Simulation summary

formula, symmetry, system, functional, remark, result
Mn2AsSb, P-6m2, -, PBEsol, -, density of states within about 0.4 eV of the Fermi level 0.754 states/eV per atom; spin polarisation near the Fermi level -30.67 %; largest spin moment on one atom 2.768 μB
TaTi2Si3, "P2/m, #10", "neutral vacancy on the Ta sublattice (VTa), 36-atom host supercell", r2SCAN+SOC, -, density of states within about 0.4 eV of the Fermi level 0.555 states/eV per atom
MgZn5S3Se3, "Pm, #6", "P-for-S substitution (PS) (site 1 of 3), sublattice concentration 1/6", r2SCAN+D3(BJ)-ATM, -, calculated widest gap near the Fermi level 1.952 eV; calculated gap between filled and empty levels 0.000 eV
Ag6AsPO8, R3, -, MACE-MPA-0 (machine-learned potential), -, shear modulus (Hill average) 10.82 GPa; Young's modulus (Hill average) 30.61 GPa; highest zone-centre vibration of the computed cell 906.4 cm⁻¹; energy of mixing from Ag3PO4 and Ag3AsO4 in the R3c structure 2.051 meV/atom; Poisson's ratio (Hill average) 0.415; longitudinal speed of sound in a polycrystal 3.493 km/s
Ti5Ge3, "P-31m, #162", "In-for-Ge substitution (InGe), sublattice concentration 1/18", LDA, -, density of states within about 0.4 eV of the Fermi level 0.784 states/eV per atom
Mg4La2IrRh, "Amm2, #38", "(010) surface plane, 8.3 Å thin film", r2SCAN, -, mean distance to the nearest neighbour 2.659 Å; distance between the film's outermost nuclei 6.543 Å; shortest distance between two atoms 2.376 Å
Mg3Pd2Ag3, "P-62m, #189", "neutral H in an interstitial position (H_i), 24-atom cell, μ_i = μ_i(pure element)", MS-B86bl, doubtful: it includes the strain energy of another functional's geometry, formation energy 0.3 eV
TeAsCl, "P6_3mc, #186", -, r2SCAN+rVV10, -, hole mass (harmonic mean over directions) 0.724 m_e
K3NiO2, "P4_2/mnm, #136", "(100) surface plane, 12.0 Å thin film", PBEsol, -, density of states within about 0.2 eV of the Fermi level 0.973 states/eV per atom; spin polarisation near the Fermi level -95.40 %; largest spin moment on one atom 0.834 μB
In2Ga3N3As2, "Cm, #8", "(010) surface plane, 5.4 Å thin film", r2SCAN, -, surface energy 0.8 J/m²
NbRu5Si4, "P4/mmm, #123", "(101) surface plane, 8.6 Å thin film", r2SCAN+rVV10, -, calculated band gap 0.0 eV
Rb2K2CdP2, R-3m, -, PBEsol, -, electron effective mass 0.26 electron masses
Ti3Ga5, Pmmm, -, r2SCAN, -, lattice constant a 3.832 Å; lattice constant b 3.994 Å; lattice constant c 8.074 Å
In5GaAl2N2P6, "Cm, #8", -, GFN1-xTB (tight binding), doubtful: it includes the strain energy of another functional's geometry, energy of mixing from Ga3AlNP3 and In3AlNP3 in the R3m structure -64.70 meV/atom
ZnO, "F-43m, #216", "Ge-for-Zn substitution (GeZn), sublattice concentration 1/16", WC, doubtful: it includes the strain energy of another functional's geometry, substitution energy 1.7 eV
BaAuGe, "P2_13, #198", "Sb-for-Ge substitution (SbGe), sublattice concentration 1/8", MS-B86bl, doubtful: it includes the strain energy of another functional's geometry, substitution energy -0.3 eV
Li2HfBr6, "P-31m, #162", -, SevenNet-0+D3(BJ) (machine-learned potential), -, bulk modulus 16 GPa
Y3BiO6, R-3, "La substituting for Y, 1 in 12", HSE06, -, calculated widest gap near the Fermi level 3.790 eV; calculated gap between filled and empty levels 3.790 eV
Al5P3As2, "C2, #5", "(100) surface plane, 17.6 Å thin film", HISS, -, ionization energy 5.7 eV
Ba2Ga3Si, P-6m2, "neutral Ga vacancy (site 1 of 3), 24-atom cell", HSE06, -, density of states within about 0.4 eV of the Fermi level 0.442 states/eV per atom
NaAuI3, "C2/m, #12", "(010) surface plane, 8.1 Å thin film", mBEEF, -, ionization energy 6.8 eV
Ti2TaBi, P4/mmm, "(110) surface, 12.3 Å film", SCAN+rVV10, -, density of states within about 0.2 eV of the Fermi level 0.836 states/eV per atom
Sc4Cu3Ag3, "Amm2, #38", -, HSE06, -, density of states within about 0.4 eV of the Fermi level 0.480 states/eV per atom; energy of mixing from Sc2Ag3 and Sc2Cu3 in the I4/mmm structure 21.61 meV/atom
Pd5Ag2Bi, "C2/m, #12", "neutral Ag-on-Pd antisite defect (AgPd) (next to 4 Ag, 2 Bi and 6 Pd), 32-atom cell, μ_i = μ_i(pure element)", PET-OMAD-S (machine-learned potential), -, formation energy 0.3 eV